Calculated properties

BEEF-vdW predicts that rhombohedral Ni3SSeTl2 in R3m (on the lattice of Pd3Tl2SeS) has a computed energy band gap of 0.0 eV.

DFT (PBEsol) predicts that monoclinic AgNi4PdSn8 in C2/m has a volume of 19 A^3/atom.

hybrid DFT (HSE06) predicts that monoclinic CdCl4K2 in C2/m has a computed energy band gap of 5.1 eV.

PET-OMAD-S (machine-learned potential) predicts that SrPbTe2 in P4/mmm has an elastic stiffness coefficient c44 of 10.08 GPa, a Poisson's ratio from the Hill-averaged bulk and shear moduli of 0.279, an aggregate compressional wave velocity VP of 3.121 km s⁻¹, a S-wave velocity of the polycrystalline material of 1.729 km s⁻¹ and a Debye temperature derived from elastic moduli of 175.5 K.

MACE-MPA-0 (machine-learned potential) gives monoclinic Mn3Pd5 in P2/m a heat of formation of -0.3 eV/atom.

r2SCAN+D3(BJ) predicts that orthorhombic CClN in Pmmn (on the lattice of CBrN) (remark: doubtful) has an effective mass of electrons of 0.80 m0.

M06-SX predicts that rhombohedral CuO3Sc in R-3c (on the lattice of GdCuO3) has a computed energy band gap of 0.0 eV.

PET-MAD-S 1.6 (machine-learned potential) gives orthorhombic Al6MoW2 in C222 (remark: without LO-TO splitting) a highest optical phonon frequency at Γ of 408 cm⁻¹.

r2SCAN+rVV10 gives monoclinic CoI3In in C2/m a net magnetic moment μ of 0.6 μB/atom.

HSE03 gives monoclinic C6N4 in P21/c (at 2 GPa) a computed smallest valence-to-conduction band gap at the same k-point of 2.770 eV.

BEEF-vdW gives hexagonal Cu6InPt in P-6m2 a D(E) averaged from about 0.2 eV below to about 0.2 eV above EF of 0.346 states/eV per atom.

hybrid DFT (HSE06) predicts that CaMn2P2 in P-3m1 has a computed energy band gap of 0.0 eV.

DFT (r2SCAN) predicts that rhombohedral Fe2Mn2Pd3 in R3m (remark: not the ground state) has a volume of 14 A^3/atom.

PBEsol+D3(BJ) predicts that tetragonal AgAuZn2 in P4/mmm has a D(E) averaged from about 0.2 eV below to about 0.2 eV above EF of 0.230 states/eV per atom and a mean Fermi velocity ⟨vF⟩ of 13.37 10⁵ m/s.

PBEsol+DMFT gives orthorhombic CuRhSe4Sn in Imma a largest screened d-shell local moment in the paramagnetic phase of 0.000 Bohr magnetons and a max. instantaneous d moment of 1.183 Bohr magnetons.

SevenNet-l3i5 (machine-learned potential) gives tetragonal Pt8Sn in I4/mmm a heat of formation of -0.2 eV/atom.